crystal & space group & method & remark & K0 [GPa] \\
\hline
Sr5N2S2 & C2/m & r2SCAN meta-GGA & - & 52 \\
InK4Cl5 & I4/m & PET-OMAD-S (machine-learned potential) & - & 19 \\
PtV2Mn3C2 & Cm & r2SCAN meta-GGA & doubtful & 113 \\
BeSiP2 & Pmn21 & SevenNet-0 (machine-learned potential) & - & 78 \\
Rh5Cr & Cm & PET-OMat-S (machine-learned potential) & - & 251 \\
MgCaC3 & Pmn21 & HSE06 hybrid DFT & - & 75 \\
GaMnTiC & P63mc & MACE-MPA-0 (machine-learned potential) & - & 117 \\
InRuZr6Si & P-6 & HSE06 hybrid DFT & - & 114 \\
Ru2MoTi3 & P4/mmm & DFT (PBEsol) & - & 217 \\
Ba2RuAlO6 & Fm-3m & DFT (PBEsol) & not the ground state & 172 \\
Mn4Co8Al2SnSi & C2/m & MACE-MPA-0 (machine-learned potential) & - & 177 \\
SnSi2Ge3 & Pm & GFN1-xTB (tight binding) & - & 72 \\
IrRuSr8O12 & R-3 & SevenNet-l3i5 (machine-learned potential) & - & 92 \\
KPbP & P63mc & DFT (PBEsol) & - & 25 \\
Ag5HfMg4 & P4/mmm & SevenNet-l3i5 (machine-learned potential) & - & 74 \\
NbW2Rh3Al6 & Cmmm & r2SCAN meta-GGA & - & 190 \\
MgHgZn2Te4 & I-4 & HSE06 hybrid DFT & - & 43 \\
CuAgCo2 & I4/mmm & DFT (PBEsol) & - & 176 \\
LaNa2SbTe2S2 & P2/m & PET-OMAD-S (machine-learned potential) & - & 23 \\
Cu2ZnGeSe4 & I-4 & PET-MAD-S 1.6 (machine-learned potential) & - & 62 \\
TiRh2Al3 & P4/mmm & DFT (PBEsol) & - & 166 \\
SnMgBaAs2 & Cmc21 & DFT (PBEsol) & - & 39 \\
WZrGe & Pnma & SevenNet-0 (machine-learned potential) & doubtful: it relaxed to a cell whose proportions differ from the given one's by over 8% & 165 \\
Y4ZnC2Bi & P-6m2 & MACE-MPA-0 (machine-learned potential) & - & 70 \\